Computed values

With PBE0, we obtain for a neutral Ga vacancy in InGaBP3 in P3m1 (24-atom cell) (remark: doubtful) a net spin moment of the cell of 0.500 μB and a largest spin moment on one atom of 0.067 μB. Calculations on a neutral vacant Sr site (Vac$_{\mathrm{Sr}}$) in Sc$_2$Sr$_2$CAs$_2$ in P$\bar{6}$m2 (28-atom supercell, referenced to the pure elements) with r²SCAN (remark: doubtful: it includes the strain energy of another functional's geometry) yield a defect formation energy of 2.36 eV. With PBE+U, we obtain for Ni$_2$RbCsCl$_6$ in P$\bar{6}$m2 (remark: doubtful) a hole mass (harmonic mean over directions) of 1.569 m_e. Calculations on the (100) Rh$_5$Ru surface in C2/m (17.0 Å slab) with PBEsol yield a surface energy of 2.73 J/m2.